Relaxed structures from a DFT study of interstitial Pt in InAl3As4 (P-43m)

They can include metastable forms and reference structures, such as a clean host or a free molecule. Learned potentials proposed many of the starting structures, and made any amorphous part.

A periodic cell (Al18As24In6Pt), relaxed in DD-RSH-CAM:
49
Lattice="-5.7807 -5.7807 5.7807 -5.7807 5.7807 5.7807 -5.7807 0 -11.5614" pbc="T T T"
Al -8.693 -0.062 -8.645
As -7.341 1.516 -7.291
As -10.063 -1.547 -7.248
As -10.162 4.29 -7.081
In -5.836 -0.006 -5.792
Al -8.686 -2.917 -5.731
Al -8.693 2.88 -5.722
As -12.888 -1.474 -4.316
As -7.296 -1.526 -4.251
As -13.079 4.246 -4.251
As -10.049 -4.301 -4.222
As -10.067 1.475 -4.245
Al -11.538 -2.9 -2.854
Al -14.45 0.036 -2.854
Al -8.704 -0.044 -2.877
Al -2.941 -0.026 -2.896
Al -11.572 2.865 -2.878
Al -5.799 2.877 -2.893
As -7.284 -4.315 -1.467
As -10.047 -1.537 -1.454
As -4.307 -1.53 -1.504
As -13.072 1.502 -1.467
As -7.352 1.521 -1.53
As -10.092 4.267 -1.497
In -5.909 -0.05 -0.093
Al -8.678 -2.939 0.032
In -11.577 -0.03 0.008
Al -8.723 2.887 0.008
In -0.111 0.099 0.08
As -10.098 -4.306 1.508
As -13.072 -1.516 1.528
As -7.314 -1.527 1.52
As -4.362 1.305 1.487
As -10.085 1.486 1.502
As -7.344 4.26 1.508
Al -5.792 -2.886 2.902
Al -14.451 -0.031 2.926
Al -8.715 -0.025 2.879
Al -11.584 2.85 2.905
Al -5.87 2.874 2.917
As -7.329 -4.282 4.244
As -10.088 -1.523 4.26
As -7.371 1.501 4.275
Al -8.689 -2.911 5.742
In -5.753 0.089 5.689
In -11.548 -0.046 5.83
Al -8.711 2.897 5.809
As -10.075 1.516 7.31
Pt -9.364 -2.214 8.004

A periodic cell (Al18As24In6Pt, charge -1, net moment 1 μB), relaxed in DD-RSH-CAM:
49
Lattice="-5.7807 -5.7807 5.7807 -5.7807 5.7807 5.7807 -5.7807 0 -11.5614" pbc="T T T"
Al -8.635 0.052 -8.622
As -10.051 4.271 -7.261
As -7.185 1.411 -7.163
Al -8.769 -2.861 -5.826
Al -8.652 2.855 -5.805
In -5.591 -0.195 -5.573
As -10.121 -4.239 -4.308
As -7.454 -1.497 -4.289
As -10.108 1.537 -4.311
Al -11.627 -2.922 -2.863
Al -5.913 -2.851 -2.902
Al -8.749 0.045 -2.919
Al -2.923 0.104 -2.902
Al -11.62 2.912 -2.946
As -10.107 -1.48 -1.559
As -7.303 1.527 -1.558
As -10.078 4.28 -1.643
As -7.372 -4.251 -1.507
As -13.114 1.549 -1.521
As -4.345 -1.474 -1.371
In -11.644 -0.023 -0.055
Al -8.702 2.92 -0.095
Al -8.712 -2.79 -0.021
In -0.028 -0.003 -0.014
In -5.835 0.097 0.04
As -10.071 -4.116 1.511
As -13.133 -1.48 1.494
As -7.287 -1.484 1.504
As -1.552 -1.474 1.498
As -10.107 1.376 1.487
As -7.17 4.312 1.489
As -4.263 1.518 1.551
Pt -9.682 3.886 1.904
Al -14.508 0.047 2.832
Al -5.801 -2.879 2.875
Al -11.595 -2.795 2.887
Al -8.7 -0.03 2.892
Al -5.772 2.902 2.911
As -4.322 -1.46 4.231
As -7.298 -4.237 4.294
As -10.067 -1.492 4.316
As -7.337 1.528 4.256
In -11.568 0.085 5.732
Al -8.691 -2.876 5.817
In -5.829 0.017 5.762
Al -8.699 2.902 5.798
As -7.306 -1.488 7.304
As -10.064 1.515 7.301
Al -8.702 0.008 8.684

A periodic cell (Al18As24In6Pt, charge -2), relaxed in DD-RSH-CAM with forces of up to 0.14 eV/Å left:
49
Lattice="-5.7807 -5.7807 5.7807 -5.7807 5.7807 5.7807 -5.7807 0 -11.5614" pbc="T T T"
Al -8.605 0.074 -8.6
As -10.044 4.272 -7.249
As -7.13 1.365 -7.111
Al -8.794 -2.863 -5.838
Al -8.629 2.838 -5.824
In -5.458 -0.33 -5.445
As -10.144 -4.233 -4.317
As -13.081 -1.482 -4.258
As -7.523 -1.482 -4.311
As -10.111 1.545 -4.328
Al -5.917 -2.807 -2.951
Al -11.626 2.909 -2.966
Al -14.473 0.01 -2.863
Al -8.762 0.06 -2.92
Al -2.983 0.106 -2.946
Al -11.653 -2.94 -2.85
As -10.086 4.295 -1.716
As -10.117 -1.478 -1.583
As -7.363 -4.229 -1.521
As -13.098 1.545 -1.505
As -7.316 1.544 -1.547
As -4.341 -1.486 -1.348
Al -8.74 2.968 -0.101
Al -8.709 -2.758 -0.035
In -11.627 -0.049 -0.036
In -0.047 0.001 -0.023
In -5.827 0.1 0.035
As -10.089 -4.037 1.493
As -13.153 -1.478 1.494
As -7.267 -1.488 1.5
As -1.562 -1.473 1.499
As -10.094 1.345 1.501
As -7.146 4.306 1.509
As -4.249 1.506 1.56
Pt -9.676 3.88 1.903
Al -14.509 0.067 2.815
Al -5.801 -2.89 2.878
Al -11.604 -2.763 2.898
Al -8.704 -0.066 2.888
Al -5.752 2.899 2.913
As -4.323 -1.454 4.213
As -7.345 1.526 4.248
As -7.323 -4.249 4.273
As -10.065 -1.493 4.345
In -11.582 0.088 5.74
Al -8.683 -2.886 5.826
In -5.828 0.021 5.751
Al -8.704 2.895 5.811
As -10.062 1.503 7.313

A periodic cell (Al18As24In6Pt, charge +4), relaxed in DD-RSH-CAM with forces of up to 0.12 eV/Å left:
49
Lattice="-5.7807 -5.7807 5.7807 -5.7807 5.7807 5.7807 -5.7807 0 -11.5614" pbc="T T T"
As -7.273 -1.487 -9.998
As -7.315 1.512 -7.241
Al -8.842 -2.771 -5.907
In -5.766 0.017 -5.777
Al -8.726 2.92 -5.793
As -7.318 -1.594 -4.254
As -13.06 -1.494 -4.26
As -10.071 1.516 -4.268
As -10.018 -4.257 -4.244
Al -8.697 0.019 -2.888
Al -2.855 0.042 -2.88
Al -11.566 2.878 -2.874
Al -11.603 -2.875 -2.849
Al -5.62 -2.771 -2.766
As -7.258 -4.241 -1.55
As -9.996 -1.56 -1.566
As -7.288 1.523 -1.537
As -4.19 -1.404 -1.418
As -13.162 1.535 -1.439
As -10.13 4.213 -1.433
In -11.459 -0.095 -0.12
Al -8.692 -2.878 0.02
In -5.789 0.04 0.017
Al -8.666 2.884 -0.02
As -10.065 -4.271 1.521
As -7.306 -1.485 1.477
As -13.097 -1.412 1.534
Pt -13.106 1.522 1.53
As -10.11 1.533 1.54
As -4.276 1.528 1.513
As -7.33 4.283 1.494
Al -11.521 -2.859 2.924
Al -5.822 -2.876 2.869
Al -8.693 -0.054 2.915
Al -2.905 0.03 2.894
Al -5.816 2.877 2.861
Al -14.555 -0.109 3.021
As -4.389 -1.402 4.212
As -7.348 1.532 4.238
As -7.248 -4.251 4.311
As -10.022 -1.538 4.299
As -4.309 4.236 4.253
In -5.783 5.708 5.741
Al -8.651 -2.906 5.812
In -11.486 -0.075 5.813
In -5.847 0.057 5.785
Al -8.637 2.904 5.809
As -10.054 1.541 7.304
Al -8.729 -0.063 8.675

A periodic cell (Al18As24In6Pt, charge +3, net moment 1 μB), relaxed in DD-RSH-CAM:
49
Lattice="-5.7807 -5.7807 5.7807 -5.7807 5.7807 5.7807 -5.7807 0 -11.5614" pbc="T T T"
As -7.3 -1.518 -9.98
As -7.338 1.504 -7.227
Al -8.886 -2.774 -5.836
In -5.772 0.011 -5.784
Al -8.735 2.916 -5.772
As -7.309 -1.567 -4.26
As -10.136 -4.265 -4.245
As -13.096 -1.475 -4.239
As -10.081 1.52 -4.236
Al -8.69 0.015 -2.875
Al -2.861 0.038 -2.896
Al -11.654 -2.877 -2.844
Al -11.58 2.877 -2.823
As -7.252 -4.249 -1.596
As -10.025 -1.561 -1.573
As -7.26 1.517 -1.55
As -4.198 -1.436 -1.455
As -13.165 1.537 -1.358
As -10.1 4.224 -1.435
In -11.409 -0.073 -0.052
Al -8.678 -2.881 -0.022
In -5.774 0.025 -0.002
Al -8.605 2.901 -0.028
As -10.053 -4.266 1.493
As -7.285 -1.509 1.458
As -13.099 -1.425 1.521
Pt -13.132 1.538 1.504
As -9.982 1.524 1.507
As -4.282 1.521 1.509
As -7.288 4.31 1.482
Al -11.517 -2.856 2.893
Al -5.822 -2.891 2.875
Al -8.633 -0.042 2.9
Al -2.918 0.026 2.9
Al -5.805 2.886 2.867
Al -11.378 2.96 2.936
Al -14.583 -0.075 2.966
As -4.395 -1.415 4.229
As -7.277 -4.255 4.303
As -10.007 -1.524 4.266
As -7.317 1.53 4.26
As -4.327 4.246 4.285
Al -8.665 -2.894 5.811
In -11.469 -0.048 5.778
In -5.842 0.05 5.813
Al -8.648 2.896 5.807
In -5.834 5.714 5.768
As -10.049 1.532 7.312
Al -8.737 -0.04 8.726

A periodic cell (Al18As24In6Pt), relaxed in HSE06:
49
Lattice="-5.7807 -5.7807 5.7807 -5.7807 5.7807 5.7807 -5.7807 0 -11.5614" pbc="T T T"
As -7.287 -1.502 -10.041
Al -8.652 0.027 -8.673
As -10.046 -1.469 -7.294
As -7.278 1.524 -7.276
In -5.663 0.064 -5.882
Al -8.671 -2.86 -5.824
In -11.535 0.014 -5.761
Al -8.647 2.883 -5.752
As -10.243 -4.318 -4.311
As -7.201 -1.293 -4.298
As -10.052 1.527 -4.259
Pt -7.987 -3.552 -3.565
Al -11.581 -2.853 -2.879
Al -5.708 -2.85 -2.858
Al -14.426 0.025 -2.885
Al -8.662 0.049 -2.859
Al -2.872 0.032 -2.893
Al -11.559 2.901 -2.891
Al -5.777 2.883 -2.881
As -15.775 -1.534 -1.524
As -10.04 -1.489 -1.491
As -4.228 -1.47 -1.478
As -13.045 1.516 -1.512
As -7.267 1.529 -1.466
As -10.012 4.242 -1.507
As -7.21 -4.305 -1.301
Al -8.648 -2.849 0.048
In -11.553 0.039 0.035
In -5.765 0.007 0.007
Al -8.631 2.902 0.044
As -10.041 -4.249 1.516
As -13.037 -1.518 1.507
As -7.256 -1.468 1.539
As -10.011 1.521 1.534
As -4.263 1.509 1.501
As -7.253 4.286 1.544
Al -5.769 -2.875 2.905
Al -14.437 -0.041 2.902
Al -8.629 0.034 2.919
Al -5.755 2.879 2.906
As -7.267 -4.268 4.275
As -9.996 -1.539 4.254
As -7.258 1.527 4.317
In -5.808 5.677 5.689
Al -8.636 -2.899 5.796
In -11.44 -0.102 5.828
Al -8.665 2.894 5.81
As -7.28 -1.472 7.28
As -10.049 1.514 7.313

A periodic cell (Al18As24In6Pt), relaxed in DD-RSH-CAM:
49
Lattice="-5.7807 -5.7807 5.7807 -5.7807 5.7807 5.7807 -5.7807 0 -11.5614" pbc="T T T"
As -7.289 -1.503 -10.039
Al -8.652 0.028 -8.674
As -7.281 1.527 -7.28
In -5.665 0.066 -5.879
Al -8.673 -2.858 -5.824
In -11.535 0.013 -5.76
Al -8.647 2.884 -5.751
As -10.237 -4.316 -4.309
As -7.204 -1.298 -4.299
As -10.051 1.53 -4.258
Pt -7.972 -3.567 -3.579
Al -11.581 -2.854 -2.88
Al -5.707 -2.849 -2.857
Al -14.427 0.026 -2.883
Al -8.661 0.05 -2.861
Al -2.871 0.034 -2.892
Al -11.56 2.901 -2.889
Al -5.778 2.884 -2.881
As -15.774 -1.535 -1.524
As -10.035 -1.493 -1.496
As -4.225 -1.471 -1.479
As -13.048 1.518 -1.511
As -7.269 1.531 -1.468
As -10.012 4.239 -1.505
As -7.212 -4.304 -1.307
Al -8.647 -2.85 0.047
In -11.55 0.036 0.033
In -5.765 0.007 0.008
Al -8.632 2.902 0.045
As -10.039 -4.246 1.519
As -13.04 -1.517 1.51
As -7.259 -1.47 1.541
As -10.011 1.522 1.536
As -4.262 1.512 1.503
As -7.257 4.284 1.546
Al -5.769 -2.875 2.905
Al -14.44 -0.041 2.906
Al -8.63 0.034 2.919
Al -5.756 2.881 2.906
As -7.269 -4.265 4.275
As -9.995 -1.54 4.252
As -4.265 -1.469 4.264
As -7.259 1.528 4.316
In -5.808 5.679 5.691
Al -8.638 -2.898 5.796
In -11.443 -0.1 5.828
Al -8.665 2.894 5.811
As -7.283 -1.473 7.283
As -10.048 1.516 7.315

A periodic cell (Al18As24In6Pt, charge +1, atomic moments summing to 0.6 μB), relaxed in r2SCAN:
49
Lattice="-5.7807 -5.7807 5.7807 -5.7807 5.7807 5.7807 -5.7807 0 -11.5614" pbc="T T T"
Al -8.632 -0.052 -8.628
As -10.008 -1.551 -7.257
As -7.267 1.494 -7.269
As -10.131 4.227 -7.153
In -5.77 -0.034 -5.764
Al -8.631 -2.918 -5.737
Al -8.638 2.863 -5.731
As -9.984 -4.337 -4.252
As -12.655 -1.466 -4.272
As -13.047 4.254 -4.255
As -7.269 -1.526 -4.245
As -10.022 1.486 -4.242
Al -8.657 -0.036 -2.872
Al -2.904 -0.022 -2.897
Al -11.538 2.871 -2.882
Al -5.788 2.865 -2.925
Al -11.411 -2.97 -2.796
As -7.262 -4.298 -1.481
As -4.263 -1.516 -1.492
As -13.039 1.487 -1.49
As -7.317 1.532 -1.524
As -10.053 4.255 -1.499
As -9.984 -1.528 -1.436
In -5.87 -0.043 -0.094
Al -8.627 -2.93 0.045
In -11.541 -0.03 0.005
Al -8.691 2.885 0.012
As -10.047 -4.301 1.511
As -13.047 -1.515 1.504
As -7.277 -1.502 1.529
As -10.067 1.499 1.502
As -7.302 4.268 1.502
As -4.365 1.362 1.578
Al -5.785 -2.857 2.916
Al -14.407 -0.05 2.928
Al -8.695 -0.007 2.866
Al -11.552 2.866 2.91
Al -5.851 2.884 2.903
As -10.104 -1.5 4.214
As -7.305 -4.274 4.263
As -7.37 1.519 4.272
In -5.672 0.142 5.63
Al -8.82 -2.97 5.66
In -5.853 -5.703 5.85
In -11.545 -0.032 5.804
Al -8.687 2.905 5.82
As -10.106 1.549 7.293
Pt -9.001 -2.196 7.953
Al -8.784 0.112 8.754

A periodic cell (Al18As24In6Pt, charge -1, atomic moments summing to 0.4 μB), relaxed in r2SCAN:
49
Lattice="-5.7807 -5.7807 5.7807 -5.7807 5.7807 5.7807 -5.7807 0 -11.5614" pbc="T T T"
As -7.33 1.528 -7.293
As -10.073 -1.492 -7.249
As -10.125 4.303 -7.142
Al -8.69 -2.875 -5.755
In -5.83 0.007 -5.795
Al -8.702 2.9 -5.756
As -12.941 -1.471 -4.29
As -7.309 -1.496 -4.255
As -10.074 1.515 -4.257
As -10.034 -4.258 -4.231
Al -11.546 -2.88 -2.866
Al -5.833 -2.916 -2.864
Al -8.705 0.007 -2.884
Al -2.972 0.049 -2.919
Al -11.586 2.911 -2.908
Al -5.84 2.912 -2.945
As -4.326 -1.467 -1.55
As -10.046 -1.509 -1.479
As -13.077 1.538 -1.495
As -7.339 1.546 -1.524
As -10.105 4.315 -1.544
In -5.862 -0.013 -0.052
Al -8.654 -2.923 -0.014
In -11.589 -0.008 -0.014
Al -8.766 2.92 -0.042
As -10.118 -4.248 1.467
As -13.109 -1.476 1.495
As -7.343 -1.473 1.494
As -1.512 -1.482 1.495
As -4.321 1.363 1.49
As -10.121 1.536 1.466
As -7.463 4.294 1.488
Al -8.726 0.047 2.83
Al -5.819 -2.802 2.891
Al -14.42 0.042 2.937
Al -2.912 -0.032 2.899
Al -5.918 2.937 2.871
As -10.082 -1.495 4.129
As -7.307 -4.258 4.239
As -7.361 1.527 4.271
As -12.976 1.422 4.387
Al -8.711 -2.857 5.683
In -5.785 0.081 5.737
In -5.824 -5.689 5.825
Al -8.711 2.987 5.751
In -11.361 -0.2 5.998
As -10.07 1.679 7.289
Pt -9.692 -1.893 7.678
Al -8.709 0.103 8.65
